Simulation summary

- NbSnPtSe6 (#146): r2SCAN meta-GGA (remark: doubtful: it includes the strain energy of another functional's geometry) energy of formation -0.53 eV per atom